DFT results

Q: What does r2SCAN+D4 give for a neutral Zn vacancy (site 4 of 4) in CdHg3Zn4S8 (P3m1) (48-atom cell) (remark: doubtful: the moment doesn't fit the electron count, so bands are partly filled on this k-mesh)?
A: The net spin moment of the cell is 0.750 μB and the largest spin moment on one atom is 0.120 μB.

Q: What does r²SCAN give for substitutional Ge on the Au site (site 1 of 2) in potassium gold(III) chloride (P2₁/c, monoclinic) (site fraction 1/4)?
A: The net spin moment of the cell is 1 μB and the largest spin moment on one atom is 0.437 μB.

Task: estimate the r²SCAN result for substitutional Se on the P site (site 1 of 3) in Al₂B₆N₅P₃ (P3m1, trigonal) (doped with 8.33% selenium) (remark: doubtful).
Answer: net spin moment of the cell 0.485 μB and largest spin moment on one atom 0.005 μB

Q: What does PBEsol+SOC give for substitutional O on the Cl site (next to 1 Mg and 2 Mn) in a sheet of magnesium manganese chloride (Mg₂MnCl₆) (site fraction 1/18)?
A: The net spin moment of the cell is 14 μB, the largest spin moment on one atom is 4.429 μB and the largest orbital moment on one atom, in size is 0.003 μB.

Task: estimate the PBEsol+SOC result for substitutional P on the O site (site 2 of 3) in strontium tantalum oxide (SrTa₄O₁₁) (P6₃22, hexagonal) (site fraction 1/22).
Answer: net spin moment of the cell 1.006 μB, largest spin moment on one atom 0.337 μB and largest orbital moment on one atom, in size 0.010 μB

Q: What does SOGGA11 give for Ta substituting for Sn (next to 6 Se) in HfSnS2Se2 (P3m1) (1 in 8) (remark: doubtful: the moment doesn't fit the electron count, so bands are partly filled on this k-mesh)?
A: The net spin moment of the cell is 0.556 μB and the largest spin moment on one atom is 0.174 μB.

Task: estimate the r²SCAN result for substitutional Mo on the Si site in sinoite (disilicon dinitride oxide) (site fraction 1/24).
Answer: net spin moment of the cell 2 μB

Task: estimate the r²SCAN result for C substituting for N (site 3 of 4) in Sc5Al3N8 (R-3m) (4.17% C) (remark: doubtful: the moment doesn't fit the electron count, so bands are partly filled on this k-mesh).
Answer: net spin moment of the cell 0.625 μB and largest spin moment on one atom 0.274 μB